Calculated properties

C4 Ca1 Ni4 Sr3 [I-42m, #121]
functional: r2SCAN meta-GGA
D(E) averaged from about 0.4 eV below to about 0.4 eV above EF: 0.418 states/eV per atom
ω_max(Γ) of the simulation cell: 774.5 cm⁻¹
ΔH_mix relative to CaNiC (P42/mmc) and SrNiC (P42/mmc): 5.421 meV atom⁻¹

antiperovskite Sc3BIn
functional: WC
D(E) averaged from about 0.4 eV below to about 0.4 eV above EF: 1.056 states/eV per atom

B2 Rh3 Sc1 [P6/mmm, #191]
functional: optB88-vdW
D(E) averaged from about 0.4 eV below to about 0.4 eV above EF: 0.446 states/eV per atom

Al5 Cu1 [I4/mcm, #140]
functional: HSEsol
D(E) averaged from about 0.4 eV below to about 0.4 eV above EF: 0.296 states/eV per atom

S2 Si3 Te1 Y6 [C2/m, #12]
functional: GGA-PBEsol
D(E) averaged from about 0.4 eV below to about 0.4 eV above EF: 0.284 states/eV per atom
Hill shear modulus: 45.54 GPa
E_VRH: 114.6 GPa
ω_max(Γ) of the simulation cell: 293.3 cm⁻¹
ΔH_mix relative to Y2SiTe (P4/mmm) and Y2SiS (P4/mmm): 8.081 meV atom⁻¹
Poisson's ratio (Hill): 0.258

TiNbCo10 [C2/m]
functional: r2SCAN meta-GGA
remark: doubtful
D(E) averaged from about 0.4 eV below to about 0.4 eV above EF: 0.726 states/eV per atom
spin polarization around the Fermi energy: -53.78 %
ω_max(Γ) of the simulation cell: 296.1 cm⁻¹
maximum local spin moment: 1.784 μ_B
ΔH_mix relative to TiCo5 (Cmmm) and NbCo5 (Cmmm): 0.023 meV atom⁻¹

SrMg6InGa [P4mm]
functional: SCAN
D(E) averaged from about 0.4 eV below to about 0.4 eV above EF: 0.378 states/eV per atom
ΔH_mix relative to SrMg6Ga2 (P4/mmm) and SrMg6In2 (P4/mmm): 0.571 meV atom⁻¹

Al1 Mg1 Pd2 [P4/mmm, #123]
functional: r2SCAN meta-GGA
D(E) averaged from about 0.4 eV below to about 0.4 eV above EF: 0.347 states/eV per atom
ω_max(Γ) of the simulation cell: 309.1 cm⁻¹

Fe1 Mn2 Ti3 [P4/mmm, #123]
functional: optB88-vdW
D(E) averaged from about 0.4 eV below to about 0.4 eV above EF: 0.922 states/eV per atom
spin polarization around the Fermi energy: -25.77 %
maximum local spin moment: 0.626 μ_B

Au2 Cd1 La1 Zn1 [F222, #22]
functional: OFR2
D(E) averaged from about 0.4 eV below to about 0.4 eV above EF: 0.525 states/eV per atom

Ga2 Ge3 La4 Sn3 [C2, #5]
functional: DFT-LDA
D(E) averaged from about 0.4 eV below to about 0.4 eV above EF: 0.497 states/eV per atom

Cu4 Sc1 Ti1 Zr6 [I4mm, #107], +2.4% (001) biaxial strain, out-of-plane dimension fixed
functional: GGA-PBEsol
D(E) averaged from about 0.4 eV below to about 0.4 eV above EF: 0.795 states/eV per atom
strain-induced change in total energy: 15.34 meV atom⁻¹
avg. in-plane stress (+ = tension): 5.399 GPa

Cd2 Pt6 Rh3 Zn1 [C2/m, #12]
functional: GGA-PBEsol
D(E) averaged from about 0.4 eV below to about 0.4 eV above EF: 0.796 states/eV per atom
Hill shear modulus: 91.02 GPa
E_VRH: 241.8 GPa
ω_max(Γ) of the simulation cell: 222.0 cm⁻¹
ΔH_mix relative to RhPt2Zn (Cmmm) and RhPt2Cd (Cmmm): 5.553 meV atom⁻¹
Poisson's ratio (Hill): 0.328

Ge1 Pb3 Ti4 Y4 [I4mm, #107]
functional: HSE03
D(E) averaged from about 0.4 eV below to about 0.4 eV above EF: 0.490 states/eV per atom
spin polarization around the Fermi energy: -12.07 %
maximum local spin moment: 0.949 μ_B

HfNiGe [Pnma], on the lattice of TiNiGe
functional: GGA-PBEsol
D(E) averaged from about 0.4 eV below to about 0.4 eV above EF: 0.355 states/eV per atom

Au1 Cr2 Ni3 Pd2 [Fmmm, #69]
functional: r2SCAN meta-GGA
D(E) averaged from about 0.4 eV below to about 0.4 eV above EF: 1.054 states/eV per atom
spin polarization around the Fermi energy: 79.17 %
maximum local spin moment: 3.319 μ_B
ΔH_mix relative to CrAu2Pd (P4/mmm) and CrNi2Pd (P4/mmm): 56.63 meV atom⁻¹